Simulation summary

r2SCAN ΔSCF on HSE06 geometries predicts that a Ga atom (bonded to 4 O at 1.82 to 1.87 Å; 1.8 Å from the defect's centre; 2.5 Å into the amorphous InGaZnO4 from the interface) at an O vacancy (charge +2; 3.9 Å into the amorphous InGaZnO4 from the interface) in a stack of amorphous Al2O3 on amorphous InGaZnO4 (remark: atoms' shifts narrowly missed their lab check; one small model of the interface; includes a wider rearrangement of the stack; an unsure alignment) has a core-level Ga 2p binding-energy shift (relative to the same atom without the defect) of 0.01 eV.
r2SCAN ΔSCF predicts that a Ga atom (neighbours O at 1.83, 1.84 and 1.91 Å; H at 1.55 Å; nearest metal Ga at 2.98 Å; 1.55 Å from the defect) at interstitial H (charge -1; as H on metal; nearest metals Ga at 1.6 Å, Zn at 2.2 Å, Zn at 2.8 Å, Ga at 2.9 Å and Ga at 3.0 Å) in gallium zinc oxide (amorphous, 5 Ga per 1 Zn) (remark: not checked against measurements; a learned potential made the glass; usually not the lowest form at this charge; without the cell's charged background, about 0.2 eV higher per unit of positive charge) has a core-level Ga 2p binding-energy shift (relative to its element's mean in the defect-free film) of -0.04 eV.
LAK ΔSCF on r2SCAN geometries gives a Ga atom (with a share of the trapped electrons; neighbours O at 1.88, 1.91 and 1.94 Å; nearest metal Ga at 2.50 Å; 1.63 Å from the defect) at an O vacancy (charge 0; the missing O was bonded to 3 Ga; nearest metals Ga at 1.5 Å, Ga at 1.6 Å, Ga at 2.1 Å, Ga at 3.2 Å and Ga at 3.4 Å) in amorphous Ga2O3 (remark: not checked against measurements; a learned potential made the glass) a core-level Ga 2p binding-energy shift (relative to its element's mean in the defect-free film) of -0.42 eV.
r2SCAN ΔSCF gives a Ga atom (with a share of the trapped electrons; neighbours O at 1.85, 1.92 and 1.97 Å; nearest metal Zn at 2.44 Å; 1.44 Å from the defect) at an O vacancy with one H 2.4 Å away (charge -1; as H on metal; the missing O was bonded to 3 Ga; the metals nearest to the vacant site are Ga at 1.4 Å, Zn at 2.0 Å, Ga at 2.3 Å, Zn at 3.0 Å and Ga at 3.2 Å) in amorphous 1:2:1 indium-gallium-zinc oxide (remark: not checked against measurements; a learned potential made the glass; metals trap two of the electrons, and in HSE06 such forms are almost never as stable as charge +1; without the cell's charged background, about 0.2 eV higher per unit of positive charge) a core-level Ga 2p binding-energy shift (relative to its element's mean in the defect-free film) of -0.57 eV.